Simulation summary

| crystal | space group | system | theory | calculated energy band gap [eV] |
|---|---|---|---|---|
| (001)-oriented AgNiO2 surface | C2/c | t_film = 9.9 Å | PBEsol+DMFT | 0.00 |